Simulation summary

GaF3 in the amorphous phase, ligand transfer F* + SiHCl(CH3)2 → Cl* + SiHF(CH3)2, which hands Cl to a top Ga atom (originally bonded to 5 F), 1.39 nm² cell | ωB97M-V//r2SCAN+rVV10 (remark: not checked against measurements; one site of one small amorphous model) | adsorption energy before reaction (negative if bound) -0.60 eV | reaction energy (from the separated reactants to the separated products) -0.78 eV | reaction energy (from the separated reactants to the adsorbed products, before desorption) -1.33 eV | desorption energy of the gaseous product 0.55 eV
amorphous Si3N4 slab bearing 4.3 NH2 and 4.3 NH per square nanometer of surface, etch step (*N)2(*NH)Si(NH2) + HF(g) → (*N)2(*NH)SiF + NH3(g) (HF replacing NH2), at the Si that starts bonded to N at 1.71, N at 1.71, N at 1.81 and N at 1.85 Å, whose 1.71 Å bond breaks, 1.16 nm² cell | HSE06-D3(BJ)//r2SCAN+rVV10 (remark: not checked against measurements; a proton is already shared or passed in the adsorbed state; one patch of a glass that a learned potential made; one site of one small amorphous model; the surface is metastable, as it has a lower form) | adsorption energy before reaction (negative if bound) -0.86 eV
(2×1) Si0.5Ge0.5(100) with one chlorine atom chemisorbed on each atom of the surface dimers, etch step (*Si)2SiCl2 + HCl(g) → (*Si)SiCl3 + *SiH (HCl breaking the Si-Si back bond; once the site has reacted with 1 Cl2), at the Si that starts bonded to Cl at 2.04, Cl at 2.06, Si at 2.33 and Si at 2.33 Å, whose 2.33 Å bond breaks, 1.22 nm² cell | rev-vdW-DF2//r2SCAN+rVV10 (remark: not checked against measurements; includes the strain of a crowded layer; one random arrangement of the alloy) | adsorption energy before reaction (negative if bound) -0.17 eV | reaction energy (from the separated reactants to the product) -0.53 eV | reaction energy (from the separated reactants to the product, at the best site found) -0.86 eV
Ge(001)-(2×1):Cl surface, apart from the reacting sites, reaction NH3(g) → NH2* + H* (dissociative adsorption) at the two atoms of one dimer (bare Ge and bare Ge), 2.56 nm² cell | RPBE//r2SCAN+rVV10 (remark: not checked against measurements) | adsorption energy before reaction (negative if bound) -1.27 eV | reaction energy (from the separated reactants to the product) -0.50 eV
hydroxylated α-Al2O3(0001), with 15.3 bridging OH per nm², reaction O-H* + B(NMe2)3 → O-B(NMe2)2* + HNMe2 (first ligand exchange), 1.37 nm² cell | r2SCAN+rVV10 (remark: not checked against measurements) | adsorption energy before reaction (negative if bound) -0.82 eV | reaction energy (from the separated reactants to the separated products) 0.31 eV | reaction energy (from the separated reactants to the separated products, at the best site found) 0.13 eV | reaction energy (from the separated reactants to the adsorbed products, before desorption) -0.22 eV | desorption energy of the gaseous product 0.53 eV
(101) surface of α-cristobalite SiO2 with 4.9 Q³ silanols per nm², reaction O-SiI3* + H2O → O-SiI2(OH)* + HI (co-reactant's ligand exchange; following O-H* + SiI4 → O-SiI3* + HI; the grafted Si is bonded to one O of the surface), 1.63 nm² cell | r2SCAN+rVV10 (remark: not checked against measurements) | adsorption energy before reaction (negative if bound) -0.76 eV | reaction energy (from the separated reactants to the separated products) -0.43 eV | reaction energy (from the separated reactants to the separated products, at the best site found) -0.59 eV | reaction energy (from the separated reactants to the adsorbed products, before desorption) -0.96 eV | desorption energy of the gaseous product 0.53 eV
AlN(10-10) with NH2 and H coadsorbed on all surface Al and N sites, respectively (one per site), reaction N-H* + Ti(OiPr)4 → N-Ti(OiPr)3* + iPrOH (first ligand exchange), 0.93 nm² cell | RPBE//r2SCAN+rVV10 (remark: not checked against measurements) | adsorption energy before reaction (negative if bound) 0.59 eV | reaction energy (from the separated reactants to the separated products) 1.53 eV | reaction energy (from the separated reactants to the separated products, at the best site found) 1.57 eV | reaction energy (from the separated reactants to the adsorbed products, before desorption) 2.47 eV | desorption energy of the gaseous product -0.94 eV
bare InAs(110), reaction InMe3 → InMe2* + Me* (dissociative adsorption), 1.57 nm² cell | ωB97M-V//r2SCAN+rVV10 (remark: not checked against measurements) | adsorption energy before reaction (negative if bound) -1.19 eV | reaction energy (from the separated reactants to the product) -1.59 eV
H-covered GaN(0001) surface, reaction N2H4(g) + H* → N2H3* + H2(g) (exchange with a surface group; the molecule's H atom bonds to the surface group's H atom, and the rest of the molecule stays on the surface) at a surface Ga atom, H on three top atoms in four, 1.05 nm² cell | rev-vdW-DF2//r2SCAN+rVV10 (remark: not checked against measurements) | adsorption energy before reaction (negative if bound) -1.69 eV | reaction energy (from the separated reactants to the separated products) -1.19 eV | reaction energy (from the separated reactants to the adsorbed products, before desorption) -1.35 eV | desorption energy of the gaseous product 0.16 eV
otherwise uncovered (110) surface of AlAs, reaction H2(g) + CH3* → H* + CH4(g) (exchange with a surface group; the molecule's H atom bonds to the surface group's C atom, and the rest of the molecule stays on the surface) at a surface Al atom, a neighbouring As bears H, 1.36 nm² cell | rev-vdW-DF2//r2SCAN+rVV10 (remark: not checked against measurements) | adsorption energy before reaction (negative if bound) -0.08 eV | reaction energy (from the separated reactants to the separated products) 0.13 eV | reaction energy (from the separated reactants to the adsorbed products, before desorption) -0.06 eV | desorption energy of the gaseous product 0.19 eV
Si(111):H, reaction SnH4(g) + H* → SnH3* + H2(g) (exchange with a surface group; the molecule's Sn atom gives one of its own H atoms to the leaving group, and takes the surface's) at a surface Si atom, 1.15 nm² cell | HSE06-D3(BJ)//r2SCAN+rVV10 with a CCSD(T) cluster correction (remark: not checked against measurements) | adsorption energy before reaction (negative if bound) -0.22 eV | reaction energy (from the separated reactants to the separated products) -0.56 eV | reaction energy (from the separated reactants to the adsorbed products, before desorption) -0.56 eV | desorption energy of the gaseous product 0.00 eV
2×1-reconstructed 3C-SiC(001) surface, otherwise fully H-terminated, reaction SiHCl3(g) → SiCl3* + H* (dissociative adsorption) at the two atoms of one dimer (bare Si and bare Si), 1.52 nm² cell | rev-vdW-DF2//r2SCAN+rVV10 (remark: not checked against measurements) | adsorption energy before reaction (negative if bound) -0.47 eV | reaction energy (from the separated reactants to the product) -2.66 eV